Computed values

With ωB97M-V//PBE0-D3(BJ), we obtain for the gas-phase reaction VH4 + NH3 → VH3(NH2) + H2 (remark: not checked against measurements; the reactants first form a complex; the barrier from the reactants' complex may be much higher) an enthalpy of activation at 298 K (one step, relative to separated reactants) of -41.6 kJ mol⁻¹, an activation Gibbs energy ΔG‡ at 298 K and 1 bar for a single step, with separated reactants as the zero of energy of 0.0 kJ mol⁻¹, an activation Gibbs energy ΔG‡ at 500 K and 1 bar for a single step, with separated reactants as the zero of energy of 29 kJ mol⁻¹ and an activation Gibbs energy ΔG‡ at 700 K and 1 bar for a single step, with separated reactants as the zero of energy of 57 kJ mol⁻¹.
Calculations on the RuF₄ + HF abstraction channel of the gas-phase H + RuF₅ reaction with CCSD(T)//ωB97X-D3(BJ) (remark: the same calculation in ωB97M-V missed its lab check on activation energies; its basis overbinds saddles with such heavy atoms, so the barrier is probably too low) yield an activation enthalpy at 298 K (from separated reactants, quintet path) of -29.5 kJ/mol.
Calculations on the gas-phase abstraction Ru(C6H6)(chd) + Cl → Ru(cyclo[CH2CHCHCHCHCH])(C6H6) + HCl (chd: 1,3-cyclohexadiene) with PBE0-D3(BJ)//ωB97X-D3(BJ) (remark: the same calculation in ωB97M-V missed its lab check on activation energies; the saddle lies below the separated products) yield an enthalpy of activation at 298 K (doublet pathway, from separated reactants) of -100.0 kJ mol⁻¹.
With PBE0-D3(BJ)//ωB97X-D3(BJ), we obtain for the bimolecular gas-phase exchange MoO₂Br₂ + SiH₂Cl₂ → MoO₂BrCl + SiH₂BrCl (remark: not checked against measurements) an enthalpic barrier at 298 K from infinitely separated reactants along the singlet reaction path of 96.0 kJ mol⁻¹.
With ωB97M(2)//PBE0-D3(BJ), we obtain for the gas-phase reaction Rh(iPr-amd)(chd) + H2 → RhH(chd) + HiPr-amd (chd: 1,3-cyclohexadiene, iPr-amd: N,N'-diisopropylacetamidinato) (remark: not checked against measurements; the saddle lies below the separated products; oxidative addition wasn't searched) an enthalpy of activation at 298 K (one step, relative to separated reactants) of 57.1 kJ mol⁻¹.
With PBE0-D3(BJ)//ωB97X-D3(BJ), we obtain for the abstraction reaction SiH₂Cl₂ + SiH₃ → SiH₂Cl + SiH₃Cl in the gas phase (remark: the same calculation in ωB97M-V missed its lab check on activation energies) an enthalpy of activation at 298 K (doublet pathway, from separated reactants) of 55.1 kJ mol⁻¹.
With ωB97M(2)//PBE0-D3(BJ), we obtain for the gas-phase reaction SiH2(NHtBu)2 + HF → SiHF(NHtBu)2 + H2 (remark: not checked against measurements; the barrier from the reactants' complex may be much higher) an enthalpy of activation at 298 K (one step, relative to separated reactants) of 110.2 kJ mol⁻¹.
Calculations on the gas-phase ligand exchange GeH4 + SiH2Cl2 → GeH3Cl + SiH3Cl with ωB97M-V//ωB97X-D3(BJ) (remark: not checked against measurements) yield an enthalpic barrier at 298 K from infinitely separated reactants along the singlet reaction path of 185.2 kJ mol⁻¹.
Calculations on the gas-phase protolysis MoCl5 + (CH3)2NNH2 → Mo(CH3N(CH3)NH)Cl4 + HCl with PW6B95-D3(BJ)//ωB97X-D3(BJ) (remark: the same calculation in ωB97M-V missed its lab check on activation energies) yield an enthalpy of activation at 298 K (doublet pathway, from separated reactants) of -46.6 kJ mol⁻¹.
Calculations on the gas-phase reaction Al(iPr-amd)(C2H5)2 → Al(CH3CH(CH3)NC(CH2)NCH(CH3)CH3)(C2H5) + C2H6 (iPr-amd: N,N'-diisopropylacetamidinate) with CCSD(T)//PBE0-D3(BJ) (remark: the same calculation in ωB97M-V missed its lab check on main-group barriers) yield an activation enthalpy at 298 K (one step) of 254.6 kJ mol⁻¹.
With ωB97M-V//PBE0-D3(BJ), we obtain for the gas-phase reaction MoOCl4 + SiH4 → Mo(O)HCl3 + SiH3Cl (remark: not checked against measurements) an enthalpy of activation at 298 K (one step, relative to separated reactants) of 77.0 kJ mol⁻¹, an activation Gibbs energy ΔG‡ at 298 K and 1 bar for a single step, with separated reactants as the zero of energy of 118 kJ mol⁻¹, an activation Gibbs energy ΔG‡ at 500 K and 1 bar for a single step, with separated reactants as the zero of energy of 146 kJ mol⁻¹ and an activation Gibbs energy ΔG‡ at 700 K and 1 bar for a single step, with separated reactants as the zero of energy of 175 kJ mol⁻¹.
With r²SCAN-D4//ωB97X-D3(BJ), we obtain for the gas-phase silylation MoH2Cp2 + SiH2Cl2 → MoH(SiHCl2)Cp2 + H2 (remark: not checked against measurements) an enthalpic barrier at 298 K from infinitely separated reactants along the singlet reaction path of 151.0 kJ mol⁻¹.
With ωB97M-V//PBE0-D3(BJ), we obtain for the gas-phase reaction TaCl4(OMe) → TaHCl4 + HCHO (remark: not checked against measurements; the saddle lies below the separated products) an enthalpy of activation at 298 K (one step) of 212.8 kJ mol⁻¹, a ΔG‡ (298 K, 1 bar), one step of 215 kJ mol⁻¹, a ΔG‡ (500 K, 1 bar), one step of 214 kJ mol⁻¹ and a ΔG‡ (700 K, 1 bar), one step of 214 kJ mol⁻¹.
With r²SCAN-D4//PBE0-D3(BJ), we obtain for the gas-phase reaction SiH3CH2CHCH2 → CH3CHCH2 + SiH2 (remark: the same calculation in ωB97M-V missed its lab check on main-group barriers) an activation enthalpy at 298 K (one step) of 260.3 kJ mol⁻¹.
With PBE0-D3(BJ), we obtain for the gas-phase reaction CuCp2 + H2O → CuCp(OH) + CpH (remark: not checked against measurements; the saddle lies below the separated products; the barrier from the reactants' complex may be much higher) an enthalpy of activation at 298 K (one step, relative to separated reactants) of 38.0 kJ mol⁻¹ and a single-step activation entropy from isolated reactants at T = 298 K, p = 1 bar of -158 J/(mol K).
With r²SCAN-D4//ωB97X-D3(BJ), we obtain for the gas-phase reaction HN(CH3)2 + cyclo[NHSiH2NHSiH2] → CH3N(CH3)SiH2NHSiH2NH2 (second reactant: a molecular model of a silazane ring of two Si; surface modeled: silicon nitride) (remark: not checked against measurements; a structure keeps a stray imaginary mode) an enthalpic barrier at 298 K from infinitely separated reactants along the singlet reaction path of 21.2 kJ mol⁻¹.